DFT results

wurtzite Al₀.₆₇Sc₀.₃₃N co-doped with Zn (8.33% of cation sites) and Hf (8.33% of cation sites) (stress-free, single Al₂₄Sc₁₆Hf₄Zn₄N₄₈ special quasirandom structure, collective polarization reversal through the hexagonal-BN-like intermediate) was studied in r2SCAN meta-GGA (remark: the same calculation in r2SCAN+rVV10 missed its lab check; real films switch at far lower fields), where its intrinsic switching field from the maximum slope of the energy path, forward equals 8.2 MV/cm and its ideal coercive field from the steepest point of the switching energy profile, backward equals 7.3 MV/cm.
polar orthorhombic (Pca21) Hf0.25Zr0.75O2 with Ga on 6.25% of the cation sites and compensating vacancies on 1.56% of the O sites (stress-free, one quasi-random Zr23Hf7Ga2O63 cell, uniform polarization reversal with the polar and spacer layers swapping roles) was studied in DFT-LDA (remark: the same calculation in r2SCAN+rVV10 missed its lab check; real films switch at far lower fields), where its intrinsic switching field from the maximum slope of the energy path, forward equals 7.8 MV/cm and its ideal coercive field from the steepest point of the switching energy profile, backward equals 4.6 MV/cm.
Within r2SCAN meta-GGA, wurtzite AlN co-doped with Ca (16.7% of cation sites) and Zr (16.7% of cation sites) (biaxially strained (0%) (0001) film, single Al₃₂Ca₈Zr₈N₄₈ SQS, coherent polarization reversal through the layered hexagonal phase) (remark: the same calculation in r2SCAN+rVV10 missed its lab check; real films switch at far lower fields) is found to have an intrinsic switching field from the maximum slope of the energy path, forward of 27.7 MV/cm and an ideal coercive field from the steepest point of the switching energy profile, backward of 27.6 MV/cm.
Within DFT-LDA, polar orthorhombic (Pca21) Hf0.5Zr0.5O2 with Gd on 12.5% of the cation sites and F on 6.25% of the anion sites (stress-free, one quasi-random Hf14Zr14Gd4O60F4 cell, uniform polarization reversal through the tetragonal structure) (remark: the same calculation in r2SCAN+rVV10 missed its lab check; the tetragonal structure is distorted; real films switch at far lower fields) is found to have an intrinsic switching field from the maximum slope of the energy path, forward of 15.6 MV/cm and an ideal coercive field from the steepest point of the switching energy profile, backward of 10.7 MV/cm.
Within r2SCAN meta-GGA, polar orthorhombic Hf₀.₅Zr₀.₅O₂ with both Si substitution (6.25% of cation sites) and uncompensated O-site vacancies (1.56% of O sites) (mechanically free, single SQS configuration Hf₁₅Zr₁₅Si₂O₆₃, uniform polarization flip, spacer layers turn polar and polar layers turn into spacers) (remark: the same calculation in r2SCAN+rVV10 missed its lab check; real films switch at far lower fields) is found to have an intrinsic switching field from the maximum slope of the energy path, forward of 35.6 MV/cm and an ideal coercive field from the steepest point of the switching energy profile, backward of 19.3 MV/cm.
polar o-Hf₀.₅Zr₀.₅O₂ co-doped on the cation sublattice with Al (12.5%) and Mo (6.25%) (mechanically free, single SQS configuration Hf₁₃Zr₁₃Al₄Mo₂O₆₄, uniform polarization flip, spacer layers turn polar and polar layers turn into spacers) was studied in DFT (PBEsol) (remark: the same calculation in r2SCAN+rVV10 missed its lab check; another path to the same state is lower; real films switch at far lower fields), where its intrinsic switching field from the maximum slope of the energy path, forward equals 5.8 MV/cm and its ideal coercive field from the steepest point of the switching energy profile, backward equals 8.7 MV/cm.
polar orthorhombic (Pca21) HfO₂ with In on 6.25% of the cation sites and compensating vacancies on 1.56% of the O sites (+2% biaxially strained (001) film, disorder represented by a single Hf₃₀In₂O₆₃ SQS, concerted polarization flip, polar and spacer layers exchanging roles) was studied in r2SCAN+rVV10 (remark: this method missed its lab check; the path passes a structure below both polar states; real films switch at far lower fields), where its intrinsic switching field from the maximum slope of the energy path, forward equals 29.5 MV/cm and its ideal coercive field from the steepest point of the switching energy profile, backward equals 37.1 MV/cm.
Within r2SCAN meta-GGA, wurtzite AlN co-doped with Mg (16.7% of cation sites) and Zr (16.7% of cation sites) (biaxially strained (-2%) (0001) film, single Al₃₂Mg₈Zr₈N₄₈ SQS, coherent polarization reversal through the layered hexagonal phase) (remark: the same calculation in r2SCAN+rVV10 missed its lab check; real films switch at far lower fields) is found to have an intrinsic switching field from the maximum slope of the energy path, forward of 32.9 MV/cm and an ideal coercive field from the steepest point of the switching energy profile, backward of 32.3 MV/cm.
Within r2SCAN+rVV10, Hf,C-codoped wurtzite AlN with 2.08% of the cation sites occupied by Hf and 2.08% of the anion sites by C (stress-free, single Al₄₇HfCN₄₇ special quasirandom structure, collective polarization reversal through the hexagonal-BN-like intermediate) (remark: this method missed its lab check; real films switch at far lower fields) is found to have an intrinsic switching field from the maximum slope of the energy path, forward of 30.1 MV/cm and an ideal coercive field from the steepest point of the switching energy profile, backward of 29.3 MV/cm.
Within r2SCAN meta-GGA, polar orthorhombic (Pca21) Hf0.5Zr0.5O2 with Lu on 6.25% of the cation sites and compensating vacancies on 1.56% of the O sites ((111) film at 0% biaxial strain, one quasi-random Hf15Zr15Lu2O63 cell, uniform polarization reversal with the polar and spacer layers swapping roles) (remark: the same calculation in r2SCAN+rVV10 missed its lab check; real films switch at far lower fields) is found to have an intrinsic switching field from the maximum slope of the energy path, forward of 11.0 MV/cm and an ideal coercive field from the steepest point of the switching energy profile, backward of 9.7 MV/cm.
Within DFT (PBEsol), Hf₀.₅Zr₀.₅O₂:Ce (Pca2₁, Ce on 12.5% of cation sites) (0% biaxially strained (111) film, disorder represented by a single Hf₁₄Zr₁₄Ce₄O₆₄ SQS, concerted polarization flip, polar and spacer layers exchanging roles) (remark: the same calculation in r2SCAN+rVV10 missed its lab check; real films switch at far lower fields) is found to have an intrinsic switching field from the maximum slope of the energy path, forward of 10.0 MV/cm and an ideal coercive field from the steepest point of the switching energy profile, backward of 8.6 MV/cm.
wurtzite GaN co-doped with Be (25% of cation sites) and Sn (25% of cation sites) (stress-free, single Ga₂₄Be₁₂Sn₁₂N₄₈ special quasirandom structure, collective polarization reversal through the hexagonal-BN-like intermediate) was studied in r2SCAN+rVV10 (remark: this method missed its lab check; real films switch at far lower fields), where its intrinsic switching field from the maximum slope of the energy path, forward equals 31.0 MV/cm and its ideal coercive field from the steepest point of the switching energy profile, backward equals 30.0 MV/cm.
wurtzite GaN co-doped with Zn (16.7% of cation sites) and Zr (16.7% of cation sites) (biaxially strained (+2%) (0001) film, single Ga₃₂Zn₈Zr₈N₄₈ SQS, coherent polarization reversal through the layered hexagonal phase) was studied in r2SCAN meta-GGA (remark: the same calculation in r2SCAN+rVV10 missed its lab check; real films switch at far lower fields), where its intrinsic switching field from the maximum slope of the energy path, forward equals 24.4 MV/cm and its ideal coercive field from the steepest point of the switching energy profile, backward equals 24.2 MV/cm.
Within DFT-LDA, polar orthorhombic (Pca21) HfO2 with N on 3.12% of the anion sites and compensating vacancies on 1.56% of the O sites ((111) film at -2% biaxial strain, Hf32O61N2 cell, uniform polarization reversal through the tetragonal structure) (remark: the same calculation in r2SCAN+rVV10 missed its lab check; the tetragonal structure is distorted; real films switch at far lower fields) is found to have an intrinsic switching field from the maximum slope of the energy path, forward of 13.8 MV/cm and an ideal coercive field from the steepest point of the switching energy profile, backward of 9.2 MV/cm.
Within DFT (PBEsol), polar orthorhombic (Pca21) Hf0.5Zr0.5O2 with uncompensated vacancies on 1.56% of the O sites ((111) film at 0% biaxial strain, one quasi-random Hf16Zr16O63 cell, uniform polarization reversal with the polar and spacer layers swapping roles) (remark: the same calculation in r2SCAN+rVV10 missed its lab check; real films switch at far lower fields) is found to have an intrinsic switching field from the maximum slope of the energy path, forward of 14.3 MV/cm and an ideal coercive field from the steepest point of the switching energy profile, backward of 11.9 MV/cm.
polar orthorhombic (Pca21) Hf₀.₅Zr₀.₅O₂ with Sc on 12.5% of the cation sites and compensating vacancies on 3.12% of the O sites (0% biaxially strained (001) film, disorder represented by a single Hf₁₄Zr₁₄Sc₄O₆₂ SQS, concerted polarization flip, polar and spacer layers exchanging roles) was studied in DFT (PBEsol) (remark: the same calculation in r2SCAN+rVV10 missed its lab check; real films switch at far lower fields), where its intrinsic switching field from the maximum slope of the energy path, forward equals 5.9 MV/cm and its ideal coercive field from the steepest point of the switching energy profile, backward equals 3.7 MV/cm.
Within DFT (PBEsol), wurtzite AlN co-doped with Ca (16.7% of cation sites) and Hf (16.7% of cation sites) (biaxially strained (+1%) (0001) film, single Al₃₂Ca₈Hf₈N₄₈ SQS, coherent polarization reversal through the layered hexagonal phase) (remark: the same calculation in r2SCAN+rVV10 missed its lab check; real films switch at far lower fields) is found to have an intrinsic switching field from the maximum slope of the energy path, forward of 21.0 MV/cm and an ideal coercive field from the steepest point of the switching energy profile, backward of 21.1 MV/cm.
Within r2SCAN meta-GGA, polar orthorhombic (Pca21) HfO2 with Ho on 12.5% of the cation sites and compensating vacancies on 3.12% of the O sites (stress-free, one quasi-random Hf28Ho4O62 cell, uniform polarization reversal with oxygen crossing the cation planes, through Pbcm) (remark: the same calculation in r2SCAN+rVV10 missed its lab check; real films switch at far lower fields) is found to have an intrinsic switching field from the maximum slope of the energy path, forward of 24.2 MV/cm and an ideal coercive field from the steepest point of the switching energy profile, backward of 30.6 MV/cm.
Within DFT-LDA, polar orthorhombic (Pca21) Hf0.5Zr0.5O2 with N on 3.12% of the anion sites and compensating vacancies on 1.56% of the O sites ((001) film at 0% biaxial strain, one quasi-random Hf16Zr16O61N2 cell, uniform polarization reversal through the tetragonal structure) (remark: the same calculation in r2SCAN+rVV10 missed its lab check; the tetragonal structure is distorted; real films switch at far lower fields) is found to have an intrinsic switching field from the maximum slope of the energy path, forward of 13.7 MV/cm and an ideal coercive field from the steepest point of the switching energy profile, backward of 10.5 MV/cm.
Within DFT (PBEsol), polar orthorhombic (Pca21) HfO2 with Sr on 6.25% of the cation sites and Ta on 12.5% of the cation sites (stress-free, one quasi-random Hf26Ta4Sr2O64 cell, uniform polarization reversal through the tetragonal structure) (remark: the same calculation in r2SCAN+rVV10 missed its lab check; real films switch at far lower fields) is found to have an intrinsic switching field from the maximum slope of the energy path, forward of 12.3 MV/cm and an ideal coercive field from the steepest point of the switching energy profile, backward of 15.6 MV/cm.
polar orthorhombic (Pca21) Hf₀.₅Zr₀.₅O₂ with Ca on 6.25% of the cation sites and compensating vacancies on 3.12% of the O sites ((111) film, 0% biaxial strain, Hf₁₅Zr₁₅Ca₂O₆₂ SQS cell, homogeneous polarization switching via Pbcm with O crossing the cation planes) was studied in DFT-LDA (remark: the same calculation in r2SCAN+rVV10 missed its lab check; real films switch at far lower fields), where its intrinsic switching field from the maximum slope of the energy path, forward equals 19.6 MV/cm and its ideal coercive field from the steepest point of the switching energy profile, backward equals 18.8 MV/cm.
Within r2SCAN+rVV10, polar o-HfO₂ co-doped on the cation sublattice with Mg (3.12%) and Ta (6.25%) (zero stress, one Hf₂₉Ta₂MgO₆₄ SQS supercell, coherent switching path through the t-phase) (remark: this method missed its lab check; real films switch at far lower fields) is found to have an intrinsic switching field from the maximum slope of the energy path, forward of 16.1 MV/cm and an ideal coercive field from the steepest point of the switching energy profile, backward of 18.4 MV/cm.
polar orthorhombic (Pca21) HfO₂ with Gd on 6.25% of the cation sites and compensating vacancies on 1.56% of the O sites (0% biaxially strained (111) film, disorder represented by a single Hf₃₀Gd₂O₆₃ SQS, concerted polarization flip, polar and spacer layers exchanging roles) was studied in DFT-LDA (remark: the same calculation in r2SCAN+rVV10 missed its lab check; real films switch at far lower fields), where its intrinsic switching field from the maximum slope of the energy path, forward equals 13.8 MV/cm and its ideal coercive field from the steepest point of the switching energy profile, backward equals 9.8 MV/cm.
polar orthorhombic (Pca21) Hf₀.₇₅Zr₀.₂₅O₂ with Mg on 3.12% of the cation sites and compensating vacancies on 1.56% of the O sites (zero stress, one Hf₂₃Zr₈MgO₆₃ SQS supercell, coherent switching path through the t-phase) was studied in DFT-LDA (remark: the same calculation in r2SCAN+rVV10 missed its lab check; real films switch at far lower fields), where its intrinsic switching field from the maximum slope of the energy path, forward equals 13.1 MV/cm and its ideal coercive field from the steepest point of the switching energy profile, backward equals 12.0 MV/cm.
Within r2SCAN+rVV10, wurtzite GaN co-doped with Zn (16.7% of cation sites) and Hf (16.7% of cation sites) (biaxially strained (0%) (0001) film, single Ga₃₂Zn₈Hf₈N₄₈ SQS, coherent polarization reversal through the layered hexagonal phase) (remark: this method missed its lab check; real films switch at far lower fields) is found to have an intrinsic switching field from the maximum slope of the energy path, forward of 30.8 MV/cm and an ideal coercive field from the steepest point of the switching energy profile, backward of 31.1 MV/cm.
Within r2SCAN meta-GGA, Pca2₁ ZrO₂ with 6.25% Y on cation sites and 3.12% Cl on anion sites (zero stress, one Zr₃₀Y₂O₆₂Cl₂ SQS supercell, coherent switching path through the t-phase) (remark: the same calculation in r2SCAN+rVV10 missed its lab check; real films switch at far lower fields) is found to have an intrinsic switching field from the maximum slope of the energy path, forward of 11.2 MV/cm and an ideal coercive field from the steepest point of the switching energy profile, backward of 8.8 MV/cm.
Within r2SCAN+rVV10, wurtzite AlN co-doped with Sr (8.33% of cation sites) and Sn (8.33% of cation sites) (stress-free, single Al₄₀Sr₄Sn₄N₄₈ special quasirandom structure, collective polarization reversal through the hexagonal-BN-like intermediate) (remark: this method missed its lab check; real films switch at far lower fields) is found to have an intrinsic switching field from the maximum slope of the energy path, forward of 33.5 MV/cm and an ideal coercive field from the steepest point of the switching energy profile, backward of 32.1 MV/cm.
Within DFT (PBEsol), wurtzite AlN with Mg on 12.5% of the cation sites and Zr on 12.5% of the cation sites, with the dopants filling adjacent basal planes in turn (stress-free, Al36Mg6Zr6N48 cell, uniform polarization reversal through the layered hexagonal structure) (remark: the same calculation in r2SCAN+rVV10 missed its lab check; real films switch at far lower fields) is found to have an intrinsic switching field from the maximum slope of the energy path, forward of 21.7 MV/cm and an ideal coercive field from the steepest point of the switching energy profile, backward of 21.7 MV/cm.
polar orthorhombic (Pca21) HfO₂ with La on 6.25% of the cation sites and compensating vacancies on 1.56% of the O sites ((111) film, +1% biaxial strain, Hf₃₀La₂O₆₃ SQS cell, homogeneous polarization switching via Pbcm with O crossing the cation planes) was studied in DFT (PBEsol) (remark: the same calculation in r2SCAN+rVV10 missed its lab check; real films switch at far lower fields), where its intrinsic switching field from the maximum slope of the energy path, forward equals 19.0 MV/cm and its ideal coercive field from the steepest point of the switching energy profile, backward equals 18.0 MV/cm.
polar orthorhombic (Pca21) Hf0.5Zr0.5O2 ((101) film at -3% biaxial strain, one quasi-random Hf16Zr16O64 cell, uniform polarization reversal with oxygen crossing the cation planes, through Pbcm) was studied in r2SCAN+rVV10 (remark: this method missed its lab check; real films switch at far lower fields), where its intrinsic switching field from the maximum slope of the energy path, forward equals 12.6 MV/cm and its ideal coercive field from the steepest point of the switching energy profile, backward equals 12.7 MV/cm.
Within DFT (PBEsol), polar orthorhombic (Pca21) Hf0.5Zr0.5O2 with Er on 6.25% of the cation sites and compensating vacancies on 1.56% of the O sites ((001) film at +2% biaxial strain, one quasi-random Hf15Zr15Er2O63 cell, uniform polarization reversal with oxygen crossing the cation planes, through Pbcm) (remark: the same calculation in r2SCAN+rVV10 missed its lab check; real films switch at far lower fields) is found to have an intrinsic switching field from the maximum slope of the energy path, forward of 16.7 MV/cm and an ideal coercive field from the steepest point of the switching energy profile, backward of 15.8 MV/cm.
Within r2SCAN+rVV10, polar orthorhombic (Pca21) Hf0.5Zr0.5O2 with Mg on 6.25% of the cation sites and compensating vacancies on 3.12% of the O sites ((001) film at +2% biaxial strain, one quasi-random Hf15Zr15Mg2O62 cell, uniform polarization reversal with the polar and spacer layers swapping roles) (remark: this method missed its lab check; real films switch at far lower fields) is found to have an intrinsic switching field from the maximum slope of the energy path, forward of 23.7 MV/cm and an ideal coercive field from the steepest point of the switching energy profile, backward of 19.9 MV/cm.